Simulation summary

With PBE+SOC, we obtain for the (010) surface of InI (indium(I) iodide) (space group Cmcm, No. 63) (12.5 Å thick film) a calculated direct band gap of 1.677 eV.
Calculations on rock-salt lithium bromide (space group Fm-3m, No. 225) with r²SCAN yield a maximum phonon frequency at Γ (simulation cell) of 191.3 cm-1.
With GGA-PBE, we obtain for the neutral Zr self-interstitial in Zr4WC5 (space group R-3m, No. 166) (30-atom simulation cell) a largest displacement magnitude among host-lattice atoms of 1.339 Å.
With GGA-PBE, we obtain for ordered Sn0.5Si0.5C (space group P63mc, No. 186) a ΔHf of 0.40 eV per atom.
With PBE0@PBE, we obtain for the (100) surface of K2S3 (space group Cmc21) (7.1 Å film) a calculated Eg of 3.52 eV.
Calculations on a sheet of CdInAlS4 with HSE06@PBE (remark: doubtful) yield a conduction band minimum below the vacuum level of 4.02 eV.
In the lab, GaSe (phase not stated) shows an ionisation energy of 5.4 eV. Calculations on a two-dimensional (2D) nanosheet of γ-gallium selenide (2L) with r2SCAN+D3(BJ) yield a valence band maximum below the vacuum level of 5.74 eV.
With HSE06@PBE, we obtain for a two-dimensional (2D) nanosheet of Bi2Sb2SeTe5 (space group C2/m, No. 12) (2L) a conduction band minimum below the vacuum level of 4.37 eV.
Calculations on Ta substituting for W in a sheet of Cu2WP2Cl2 (substitution level 1/4) with GGA-PBEsol yield a ΔE_sub of -0.97 eV.
Calculations on a two-dimensional (2D) nanosheet of Sb2STe2 (space group R3m, No. 160) (3L) with PBE+D3(BJ) yield a cleavage energy of 0.59 J m⁻².
With rev-vdW-DF2, we obtain for a neutral Mo monovacancy in 2H-molybdenum ditelluride (space group P63/mmc, No. 194) (24-atom cell, Mo-rich growth conditions) a formation energy of 3.04 eV.
With GGA-PBEsol, we obtain for a neutral In interstitial in Y2InN3 (space group I4/mmm) (30-atom cell) a calculated largest Eg near the Fermi energy of 0.574 eV and a calculated E_LUMO − E_HOMO of 0.000 eV.
With RPBE, we obtain for a two-dimensional (2D) nanosheet of HfSnTeSSe2 (remark: doubtful) a conduction band minimum below the vacuum level of 5.67 eV.
With LDA, we obtain for the (111) surface of C (space group Fd-3m) (10.3 Å film, hydrogen-capped) a conduction band minimum below the vacuum level of 1.00 eV.
Calculations on I substituting for Te (next to 3 Cd and 1 Mn) in Cd3MnTe4 (space group Pmm2, No. 25) (substitution level 1/16) with LDA (remark: doubtful: it includes the strain energy of another functional's geometry) yield a ΔE_sub of 0.46 eV.
With GGA-PBEsol, we obtain for ordered PtGe0.5Si0.5 (space group P21/m, No. 11) an a-axis length of 5.650 Å, a cell length b of 3.638 Å, a lattice constant c of 6.035 Å, a mass density of 13.14 g/cc, a nearest-neighbor distance averaged over all atoms of 2.439 Å and a lattice parameter β (conventional cell) of 90.30 °.